Computed values

With TASK on r2SCAN geometries, we obtain for α-Ga2O3 (R-3c) with Nb/(Nb+Ga) = 6.25% (2.6×10²¹ cm⁻³) (periodic array of neutral dopants, at the undoped r2SCAN lattice, no spin-orbit coupling) (remark: not checked against measurements) a dopant scattering potential for electrons (rms matrix element times cell volume, between states 0.86 Å⁻¹ apart and 1.91 eV from the band edge) of 21 eV Å³.
Calculations on ZnO (P63mc) with Ce on 2.08% of the Zn sites (8.8×10²⁰ cm⁻³) (periodic array of neutral dopants, at the undoped r2SCAN lattice, site symmetry m, no spin-orbit coupling) with LAK on r2SCAN geometries (remark: not checked against measurements; another form is close in energy, and other methods may prefer it; the relaxation didn't fully converge) yield a dopant scattering potential for electrons (rms matrix element times cell volume, between states 0.60 Å⁻¹ apart and 1.05 eV from the band edge) of 43 eV Å³.
With TASK on r2SCAN geometries, we obtain for hafnium-doped c-SrTiO3 (Pm-3m) (Hf on 12.5% of Ti sites, 2.1×10²¹ Hf atoms per cm³) (periodic array of neutral dopants, at the undoped r2SCAN lattice, no spin-orbit coupling) (remark: not checked against measurements; forms that distort the whole host were lower) a dopant scattering potential for electrons (rms matrix element times cell volume, between states 0.80 Å⁻¹ apart and 0.09 eV from the band edge) of 87 eV Å³.
Calculations on InGaZnO4 (R3m) with Zr on 4% of the Zn sites (4.9×10²⁰ cm⁻³) (crystal with Ga and Zn in separate layers, periodic array of neutral dopants, at the undoped r2SCAN lattice, no spin-orbit coupling) with LAK on r2SCAN geometries (remark: not checked against measurements) yield a dopant scattering potential for electrons (rms matrix element times cell volume, between states 0.50 Å⁻¹ apart and 0.80 eV from the band edge) of 56 eV Å³.